crystal  case  functional  remark  result
melt-quenched amorphous InGaZnO4 (quench rate 3 K/ps)  metal with a share of the trapped electrons at interstitial H (charge -1; with two electrons trapped on metals)  HSE06 on r²SCAN geometries  such values missed their lab check, which had only other elements; a learned potential made the glass; some sites may ionize in a larger cell; some sites aren't minima in HSE06; most sites include a lasting rearrangement of the glass; most sites are probably less stable than at charge +1  site-averaged magnitude of C_Q for ¹¹⁵In coordinated to 5 O (6 sites) 245 MHz
a-SiO2  one CO2 molecule  transition-state theory on rev-vdW-DF2 on r²SCAN+rVV10 geometries  not checked against measurements; a learned potential made the glass; uncertain by an order of magnitude or more; a real film may be far more permeable  log10 permeability in mol/(m s Pa) at 200 °C (dilute-gas limit, median of 5 cells) -24.7; log10 permeability in mol/(m s Pa) at 400 °C (dilute-gas limit, median of 5 cells) -22.1; log10 permeability in mol/(m s Pa) at 900 °C (dilute-gas limit, median of 5 cells) -19.2